DFT results

r²SCAN predicts that YAlO3 in Imma has a shear modulus of 107 GPa and a Young's modulus of 274 GPa.
r²SCAN predicts that NaLuO2 in R-3m has a shear modulus of 66 GPa and a Young's modulus of 162 GPa.
r²SCAN predicts that Nd2GaAlO6 in P2_1/c has a shear modulus of 104 GPa and a Young's modulus of 264 GPa.
r²SCAN predicts that ZrGaSb in P4/nmm has a shear modulus of 43 GPa and a Young's modulus of 112 GPa.